We ran HSE on hexagonal W2GaC (P63/mmc) (under an applied pressure of 3 GPa) (remark: without LO-TO splitting) and found that its highest optical phonon frequency at Γ is 670 cm^-1. We ran HSE on monoclinic Ag2SiSe3 (P21/c) (remark: without LO-TO splitting) and found that its highest optical phonon frequency at Γ is 470 cm^-1. We ran r²SCAN on wolframite-type GaTaO4 (P2/c) (+0.5% uniaxial strain along [100]) (remark: without LO-TO splitting) and found that its highest optical phonon frequency at Γ is 839 cm^-1. When tetragonal NaTlS (P4/nmm) (lattice fixed to that of AgTlS) is calculated with rev-vdW-DF2 (remark: without LO-TO splitting), the highest optical phonon frequency at Γ is 259 cm^-1.